DFT results

AgTe2Se [I4/mmm, #139], -1.5% uniaxial strain along [001] | DFT-PBEsol | mean Fermi velocity 7.645 10⁵ m/s | uniaxial stress, positive in tension -1.305 GPa